## zircon-type ScPO<sub>4</sub>
r²SCAN results
remark: the highest polar mode's
long-wavelength transverse optical (TO) phonon frequency: 1070 cm⁻¹